Simulation summary

Crystal & Symmetry & Case & Method & Calculated band gap [eV] & expt. \\
\hline
SrMoS₃ & Pm3̄m & P = 3 GPa & GGA-PBEsol & 0.00 & - \\
In₄SrAs₂ & R3̄m & keeping the Li₄SrAs₂ lattice & HSE & 0.00 & - \\
Zn₂Si₂PSb₂As & C2 & under biaxial strain of +1.5% in the (001) plane & HSE & 0.99 & - \\
UPd2Si2 & I4/mmm & - & HISS & 0.00 & band gap 0 eV (ThCr2Si2 type, a metal, no gap) \\